DFT results

Formula; Symmetry; Case; experiment; Method; Remark; Result
GaAl2P2As; Imm2; -; -; PET-OMAD-S (machine-learned potential); -; volume 21.1 Å³/atom
ordered Ba0.75Sr0.25S; Pm-3m; neutral Sr monovacancy, 32-atom cell; -; DFT-PBE; doubtful: the moment doesn't fit the electron count, so bands are partly filled on this k-mesh; "calculated widest gap near the Fermi level 2.448 eV; calculated gap between filled and empty levels 0.000 eV"
(110) bcc Ta surface; -; 11.6 Å film; Ta (bcc, Im-3m): mean surface energy = 2.9 J/m² (value for 0 K); DFT (LDA); doubtful: it includes the strain energy of another functional's geometry; surface energy 2.68 J/m2
W2Mo2S3Se5; P3m1; neutral W-on-Mo antisite (next to 3 S and 3 Se), 36-atom cell; -; PBE+D3(BJ); -; "mean outward shift of the defect site's first shell of neighbours 0.001 Å; largest shift of a host atom 0.006 Å"
ordered AgNaCl1.5Br0.5; Pmm2; under +2.4% of biaxial strain in the (001) plane (on the ordered crystal's own axes); -; DFT-PBE; -; "calculated widest gap near the Fermi level 2.175 eV; calculated gap between filled and empty levels 2.175 eV"
HfGeSi2O8; C222; -; -; HSE06@PBE; -; calculated band gap 5.44 eV
(11-20) AlBN2 surface; P3m1; 8.6 Å film; -; DFT-PBEsol; -; ionization energy 5.19 eV
W2MoGe2Si4; Imm2; Bi substituting for Si (next to 4 Ge, 1 Mo, 1 Si and 4 W), 1 in 12; -; DFT-PBEsol; -; density of states within about 0.4 eV of the Fermi level 0.202 states/eV per atom